First-principles data

* Zr5Si3B (P63/mcm): r2SCAN plasma energy 2.66 eV, root mean square (RMS) electron velocity on the Fermi surface 2.66 ×10⁵ m/s, resistivity–mean free path product (ρλ) 20.5 ×10⁻¹⁶ Ω m², smallest intraband plasma frequency 2.07 eV, largest intraband plasma frequency 3.55 eV, ρ<sub>0λ</sub> along the best axis 12.3 ×10⁻¹⁶ Ω m²
* palladium platinum antimonide PdPtSb<sub>2</sub> (#164): r2SCAN plasma energy 6.29 eV, root mean square (RMS) electron velocity on the Fermi surface 8.19 ×10⁵ m/s, resistivity–mean free path product (ρλ) 11.0 ×10⁻¹⁶ Ω m², smallest intraband plasma frequency 5.92 eV, largest intraband plasma frequency 6.46 eV, ρ<sub>0λ</sub> along the best axis 10.5 ×10⁻¹⁶ Ω m²
* Fe2Pd8Au (C2/m): r2SCAN plasma energy 4.48 eV, root mean square (RMS) electron velocity on the Fermi surface 4.26 ×10⁵ m/s, resistivity–mean free path product (ρλ) 14.6 ×10⁻¹⁶ Ω m², smallest intraband plasma frequency 4.19 eV, largest intraband plasma frequency 4.92 eV, ρ<sub>0λ</sub> along the best axis 13.1 ×10⁻¹⁶ Ω m²
* YAg<sub>2</sub>Zn<sub>4</sub> intermetallic (#139): r2SCAN plasma energy 5.16 eV, root mean square (RMS) electron velocity on the Fermi surface 7.49 ×10⁵ m/s, resistivity–mean free path product (ρλ) 14.4 ×10⁻¹⁶ Ω m², smallest intraband plasma frequency 4.93 eV, largest intraband plasma frequency 5.59 eV, ρ<sub>0λ</sub> along the best axis 12.1 ×10⁻¹⁶ Ω m²
* CoIr<sub>2</sub> intermetallic (#71): r2SCAN plasma energy 6.60 eV, root mean square (RMS) electron velocity on the Fermi surface 4.40 ×10⁵ m/s, resistivity–mean free path product (ρλ) 5.47 ×10⁻¹⁶ Ω m², smallest intraband plasma frequency 5.88 eV, largest intraband plasma frequency 7.37 eV, ρ<sub>0λ</sub> along the best axis 4.57 ×10⁻¹⁶ Ω m²
* La2RhPt3P4 (P-4m2): r2SCAN plasma energy 2.97 eV, root mean square (RMS) electron velocity on the Fermi surface 4.37 ×10⁵ m/s, resistivity–mean free path product (ρλ) 29.2 ×10⁻¹⁶ Ω m², smallest intraband plasma frequency 2.70 eV, largest intraband plasma frequency 3.10 eV, ρ<sub>0λ</sub> along the best axis 25.3 ×10⁻¹⁶ Ω m²
* La<sub>5</sub>Rh<sub>2</sub>Bi intermetallic (#140): r2SCAN plasma energy 1.99 eV, root mean square (RMS) electron velocity on the Fermi surface 2.41 ×10⁵ m/s, resistivity–mean free path product (ρλ) 32.5 ×10⁻¹⁶ Ω m², smallest intraband plasma frequency 1.53 eV, largest intraband plasma frequency 2.18 eV, ρ<sub>0λ</sub> along the best axis 27.3 ×10⁻¹⁶ Ω m²
* Ni<sub>4</sub>IrCu intermetallic (#12): r2SCAN plasma energy 4.36 eV, root mean square (RMS) electron velocity on the Fermi surface 2.75 ×10⁵ m/s, resistivity–mean free path product (ρλ) 9.24 ×10⁻¹⁶ Ω m², smallest intraband plasma frequency 3.88 eV, largest intraband plasma frequency 4.58 eV, ρ<sub>0λ</sub> along the best axis 8.34 ×10⁻¹⁶ Ω m²
* zirconium copper oxide Zr<sub>3</sub>Cu<sub>3</sub>O (#227): r2SCAN plasma energy 2.35 eV, root mean square (RMS) electron velocity on the Fermi surface 2.12 ×10⁵ m/s, resistivity–mean free path product (ρλ) 21.1 ×10⁻¹⁶ Ω m²
* rubidium calcium copper fluoride Rb<sub>2</sub>CaCu<sub>3</sub>F<sub>12</sub> (#12): r2SCAN plasma energy 1.26 eV, root mean square (RMS) electron velocity on the Fermi surface 1.84 ×10⁵ m/s, resistivity–mean free path product (ρλ) 75.1 ×10⁻¹⁶ Ω m², smallest intraband plasma frequency 0.04 eV, largest intraband plasma frequency 2.01 eV, ρ<sub>0λ</sub> along the best axis 36.4 ×10⁻¹⁶ Ω m²
* BaIr2Zn2 (I4/mmm): r2SCAN plasma energy 2.32 eV, root mean square (RMS) electron velocity on the Fermi surface 4.57 ×10⁵ m/s, resistivity–mean free path product (ρλ) 44.6 ×10⁻¹⁶ Ω m², smallest intraband plasma frequency 1.87 eV, largest intraband plasma frequency 3.03 eV, ρ<sub>0λ</sub> along the best axis 26.6 ×10⁻¹⁶ Ω m²
* Sr<sub>3</sub>Rh<sub>2</sub> intermetallic (#65): r2SCAN plasma energy 2.61 eV, root mean square (RMS) electron velocity on the Fermi surface 3.69 ×10⁵ m/s, resistivity–mean free path product (ρλ) 28.7 ×10⁻¹⁶ Ω m², smallest intraband plasma frequency 2.36 eV, largest intraband plasma frequency 3.02 eV, ρ<sub>0λ</sub> along the best axis 20.6 ×10⁻¹⁶ Ω m²
* rubidium cerium plutonium sulfide Rb<sub>2</sub>Ce<sub>2</sub>PuS<sub>6</sub> (#12): r2SCAN+rVV10 plasma energy 0.20 eV, root mean square (RMS) electron velocity on the Fermi surface 0.17 ×10⁵ m/s, resistivity–mean free path product (ρλ) 241 ×10⁻¹⁶ Ω m², smallest intraband plasma frequency 0.02 eV, largest intraband plasma frequency 0.32 eV, ρ<sub>0λ</sub> along the best axis 108 ×10⁻¹⁶ Ω m²
* Ni<sub>4</sub>PdCu intermetallic (#12): r2SCAN plasma energy 5.60 eV, root mean square (RMS) electron velocity on the Fermi surface 3.32 ×10⁵ m/s, resistivity–mean free path product (ρλ) 7.86 ×10⁻¹⁶ Ω m², smallest intraband plasma frequency 5.49 eV, largest intraband plasma frequency 5.79 eV, ρ<sub>0λ</sub> along the best axis 7.47 ×10⁻¹⁶ Ω m²
* MoMnInC (P-3m1): r2SCAN plasma energy 3.67 eV, root mean square (RMS) electron velocity on the Fermi surface 4.85 ×10⁵ m/s, resistivity–mean free path product (ρλ) 18.5 ×10⁻¹⁶ Ω m², smallest intraband plasma frequency 1.72 eV, largest intraband plasma frequency 4.33 eV, ρ<sub>0λ</sub> along the best axis 13.3 ×10⁻¹⁶ Ω m²
* yttrium zirconium gallium nitride Y<sub>2</sub>ZrGaN (#123): r2SCAN plasma energy 3.39 eV, root mean square (RMS) electron velocity on the Fermi surface 4.85 ×10⁵ m/s, resistivity–mean free path product (ρλ) 21.3 ×10⁻¹⁶ Ω m², smallest intraband plasma frequency 3.35 eV, largest intraband plasma frequency 3.41 eV, ρ<sub>0λ</sub> along the best axis 20.9 ×10⁻¹⁶ Ω m²
* Sr2Zn3 (Cmce): r2SCAN plasma energy 3.43 eV, root mean square (RMS) electron velocity on the Fermi surface 4.59 ×10⁵ m/s, resistivity–mean free path product (ρλ) 21.0 ×10⁻¹⁶ Ω m², smallest intraband plasma frequency 2.57 eV, largest intraband plasma frequency 4.19 eV, ρ<sub>0λ</sub> along the best axis 16.3 ×10⁻¹⁶ Ω m²
* Ni<sub>6</sub>GaAl<sub>2</sub> intermetallic (#164): r2SCAN plasma energy 4.55 eV, root mean square (RMS) electron velocity on the Fermi surface 3.74 ×10⁵ m/s, resistivity–mean free path product (ρλ) 9.80 ×10⁻¹⁶ Ω m², smallest intraband plasma frequency 4.38 eV, largest intraband plasma frequency 4.63 eV, ρ<sub>0λ</sub> along the best axis 9.05 ×10⁻¹⁶ Ω m²
* Ba<sub>2</sub>Ir<sub>3</sub>Sn<sub>5</sub> intermetallic (#72): r2SCAN plasma energy 2.48 eV, root mean square (RMS) electron velocity on the Fermi surface 3.58 ×10⁵ m/s, resistivity–mean free path product (ρλ) 30.5 ×10⁻¹⁶ Ω m², smallest intraband plasma frequency 2.22 eV, largest intraband plasma frequency 2.72 eV, ρ<sub>0λ</sub> along the best axis 26.8 ×10⁻¹⁶ Ω m²
* strontium palladium copper antimonide Sr<sub>2</sub>Pd<sub>4</sub>CuSb<sub>3</sub> (#115): r2SCAN plasma energy 4.22 eV, root mean square (RMS) electron velocity on the Fermi surface 5.78 ×10⁵ m/s, resistivity–mean free path product (ρλ) 16.8 ×10⁻¹⁶ Ω m², smallest intraband plasma frequency 3.49 eV, largest intraband plasma frequency 4.55 eV, ρ<sub>0λ</sub> along the best axis 14.2 ×10⁻¹⁶ Ω m²
* Mg3Rh4Si (I4/mmm): r2SCAN plasma energy 5.87 eV, root mean square (RMS) electron velocity on the Fermi surface 7.75 ×10⁵ m/s, resistivity–mean free path product (ρλ) 11.6 ×10⁻¹⁶ Ω m², smallest intraband plasma frequency 5.46 eV, largest intraband plasma frequency 6.07 eV, ρ<sub>0λ</sub> along the best axis 10.6 ×10⁻¹⁶ Ω m²
* La<sub>6</sub>P<sub>2</sub>SeS<sub>3</sub> (#12): r2SCAN+rVV10 plasma energy 3.96 eV, root mean square (RMS) electron velocity on the Fermi surface 6.20 ×10⁵ m/s, resistivity–mean free path product (ρλ) 20.4 ×10⁻¹⁶ Ω m², smallest intraband plasma frequency 3.61 eV, largest intraband plasma frequency 4.26 eV, ρ<sub>0λ</sub> along the best axis 18.3 ×10⁻¹⁶ Ω m²
* Ca<sub>3</sub>Ni<sub>8</sub>Pt intermetallic (#166): r2SCAN plasma energy 3.09 eV, root mean square (RMS) electron velocity on the Fermi surface 2.91 ×10⁵ m/s, resistivity–mean free path product (ρλ) 16.9 ×10⁻¹⁶ Ω m², smallest intraband plasma frequency 2.76 eV, largest intraband plasma frequency 3.24 eV, ρ<sub>0λ</sub> along the best axis 15.1 ×10⁻¹⁶ Ω m²
* ScZr<sub>3</sub>Zn<sub>6</sub> intermetallic (#11): r2SCAN plasma energy 2.00 eV, root mean square (RMS) electron velocity on the Fermi surface 2.22 ×10⁵ m/s, resistivity–mean free path product (ρλ) 30.4 ×10⁻¹⁶ Ω m², smallest intraband plasma frequency 1.77 eV, largest intraband plasma frequency 2.30 eV, ρ<sub>0λ</sub> along the best axis 23.7 ×10⁻¹⁶ Ω m²